{"compound": "cubic molybdenum (Mo)", "space_group": "Im-3m", "system": "Cu-F complex (substitutional Cu and off-center substitutional F on two Mo sites), 108-site supercell, 3.72 Å apart, on lattice sites 4.46 Å apart, sharing 3 host neighbours, F beside 5 Mo", "method": "PBEsol on rescaled r²SCAN geometries", "remark": "the same calculation in r2SCAN missed its lab check on indium's pairs in Cu and Ag; may include binding to the vacancy beside F; the interaction reaches far, so further shells and periodic images may matter", "binding energy (positive for attraction) [eV]": 0.082}